DFT results

formula	case	functional	remark	result
N dangling bond (backed by three Ga) near the interface of Al₂O₃ on Al₀.₂₅Ga₀.₇₅N(0001)	interface 2 (Al₂O₃ on N-polar Al₀.₂₅Ga₀.₇₅N(0001̄)), 1.2 Å into the Al₀.₂₅Ga₀.₇₅N	HSE06	one site in one model; this method failed its lab check on Si and SiC	vertical level above valence band of Al0.25Ga0.75N (charge 0 to -1) 2.37 eV; relaxation energy after the vertical transition (charge 0 to -1) 0.84 eV; vertical level above valence band of Al0.25Ga0.75N (charge -1 to 0) 0.73 eV; relaxation energy after the vertical transition (charge -1 to 0) 0.79 eV; mass-weighted displacement ΔQ between the charge states (0/-1) 2.0 amu^½ Å
N vacancy in the near-interface region of Si3N4 on polar-face Al0.25Ga0.75N	interface 2: N-polar Al0.25Ga0.75N(000-1) against Si3N4, site 3.3 Å into Al0.25Ga0.75N with 1 Al and 3 Ga neighbours	HSE06	one site in one model; a metastable level; not converged with the cell's size; this method missed its lab check; includes rebonding	vertical level above valence band of Al0.25Ga0.75N (charge +3 to +2) 2.11 eV; relaxation energy after the vertical transition (charge +3 to +2) 1.03 eV; mass-weighted displacement ΔQ between the charge states (+3/+2) 9.1 amu^½ Å